[r2SCAN+rVV10//rev-vdW-DF2] reaction Ti(CH3CH(CH3)O)4* → Ti(CH3CH(CH3)O)3(CH3C(CH3)O)* + H* on Si-terminated C54-TiSi2(111) precovered with 2.8 CH3CH(CH3)O per nm², lateral cell area: 1.82 nm² (remark: the same calculation in rev-vdW-DF2 missed its lab check on clean surfaces' barriers; the surface itself rearranges; the search may have missed a lower arrangement of the layer; it binds differently on the clean surface): ΔΔE_TS (covered − clean, each vs. gas phase) = 1.61 eV
[RPBE//rev-vdW-DF2] conversion of adsorbed HCOOH to adsorbed COOH plus adsorbed hydrogen on Rh(111) covered beforehand by 1.3 hfac per nm², 1.57 nm² cell, hfac: hexafluoroacetylacetonate (remark: the clean surface's value is doubtful; the clean surface's cell may differ in width): ΔΔE_TS (covered − clean, each vs. gas phase) = -0.01 eV